First-principles data

formula, space group, theory, result
MgTi2VO6, No. 146, r2SCAN+U, rms displacement along one axis at 298 K (Mg) 0.070 Å; rms displacement along one axis at 298 K (Ti) 0.060 Å; rms displacement along one axis at 298 K (V) 0.061 Å; rms displacement along one axis at 298 K (O) 0.070 Å
Cu2CdSnTe2S2, No. 42, HSE06 + spin-orbit coupling, "undoped conductivity over relaxation time (a, 300 K) 4.3e-05 ×10¹⁸ per Ω m s; undoped conductivity over relaxation time (a, 600 K) 0.023 ×10¹⁸ per Ω m s; undoped conductivity over relaxation time (a, 900 K) 0.27 ×10¹⁸ per Ω m s; undoped conductivity over relaxation time (b, 300 K) 2.5e-05 ×10¹⁸ per Ω m s; undoped conductivity over relaxation time (b, 600 K) 0.013 ×10¹⁸ per Ω m s; undoped conductivity over relaxation time (b, 900 K) 0.15 ×10¹⁸ per Ω m s"